Computed values

formula, symmetry, case, functional, remark, result
monoclinic Ta-Pd-Au compound Ta2Pd4Au3, #12, -, PBEsol, -, a 8.844 Å; b-axis length 3.916 Å; lattice parameter c 8.544 Å; ρ_calc 16.24 g cm⁻³; mean NN distance 2.766 Å; β (conventional cell) 107.7 deg
orthorhombic vanadium sulfide (VS), #62, -2.4% isotropic strain within the (010) plane, r2SCAN, -, maximum first-shell bond length around sulfur 2.462 Å; (010) out-of-plane strain 2.311 %
orthorhombic In2B3N4As, #44, -, rev-vdW-DF2, -, DOS near E_F (about ±0.2 eV) 0.211 states/eV per atom
monoclinic rubidium potassium copper antimonide (Rb3KCu2Sb2), #6, uniaxially strained by -1.2% along [100], r2SCAN, -, energy difference ΔE with respect to the unstrained lattice 0.129 meV/atom; tension-positive uniaxial stress -0.114 GPa
cubic strontium nickel tantalum oxide (Sr2NiTaO6), #225, "AFM, alternating (111) planes", PBEsol, -, magnetic moment 0.00 μ_B/atom
monoclinic Sc-Au-Zn compound Sc2Au2Zn3, #12, -, PBEsol, -, DOS near E_F (about ±0.2 eV) 0.523 states/eV per atom
tetragonal BaCaMnCoO5, #139, uniaxially strained by -1% along [001], HSE06, -, maximum local spin moment 3.458 μB
cubic CuBC4N4, #215, -2% isotropic strain within the (110) plane, B3LYP, "doubtful: the step to a band edge, which was taken from another method's bands, may not hold here", calculated direct band gap 5.258 eV